Computed values

monoclinic ScInS3(010) (Cm, #8) (slab thickness = 3.8 Å) was studied in PET-OMat-S (machine-learned potential), where its surface energy equals 0.2 J/m2. tetragonal GeSiO4(001) (P-421m, #113) (slab thickness = 5.6 Å) was studied in r²SCAN (remark: doubtful: it includes the strain energy of another functional's geometry), where its surface energy equals 1.2 J/m2. monoclinic PdNiSi2(001) (P21/m, #11) (slab thickness = 5.8 Å) was studied in rev-vdW-DF2 (remark: doubtful: it includes the strain energy of another functional's geometry), where its surface energy equals 1.9 J/m2. hexagonal indium nitride(10-10) (slab thickness = 12.2 Å) was studied in PBE (remark: doubtful: it includes the strain energy of another functional's geometry), where its surface energy equals 1.3 J/m2. Within r2SCAN+D3(BJ), rhombohedral InGaPAs(11-20) (R3m, #160) (slab thickness = 8.3 Å) is found to have a surface energy of 0.8 J/m2. orthorhombic VNbN2(110) (Cmc21, #36) (slab thickness = 11.8 Å) was studied in PBEsol, where its surface energy equals 3.3 J/m2. Within PET-OMAD-S (machine-learned potential), MoSi2-type AlAu2(001) (I4/mmm, #139) (slab thickness = 8.8 Å) is found to have a surface energy of 1.4 J/m2. Within PBEsol+D3(BJ), the (010) surface of Mg3ZnO4 (C2/m) (6.0 Å film) (remark: doubtful: it includes the strain energy of another functional's geometry) is found to have a surface energy of 2.8 J/m2. Within LDA, the (11-20) surface of TiO (P-6m2) (7.0 Å film) (remark: doubtful: it includes the strain energy of another functional's geometry) is found to have a surface energy of 2.8 J/m2. Within SevenNet-0+D3(BJ) (machine-learned potential), monoclinic Sc2TiSiO7(010) (Cm, #8) (slab thickness = 13.2 Å) is found to have a surface energy of 1.5 J/m2. Within SevenNet-l3i5 (machine-learned potential), the (11-20) surface of TaWN2 (P3m1) (6.1 Å film) is found to have a surface energy of 1.0 J/m2. The (001) facet of cubic sodium hexafluorobismuthate (NaBiF6) (Fm-3m, #225) (slab thickness = 4.3 Å) was studied in r²SCAN, where its surface energy equals 0.1 J/m2. Within PBEsol, tetragonal Pb2SnSe3(100) (I4/mmm, #139) (slab thickness = 4.3 Å) is found to have a surface energy of 0.2 J/m2. The (111) surface of In (Im-3m) (5.5 Å film) was studied in PBE, where its surface energy equals 0.3 J/m2. In the lab, In (I4/mmm) shows a mean surface energy of 0.6 J/m². Within PBE, tetragonal AgSn2(110) (I4/mmm, #139) (slab thickness = 9.1 Å) is found to have a surface energy of 0.4 J/m2. Within vdW-DF2, trigonal CoPdNi(11-20) (P3m1, #156) (slab thickness = 3.9 Å) (remark: doubtful: it includes the strain energy of another functional's geometry) is found to have a surface energy of 1.5 J/m2.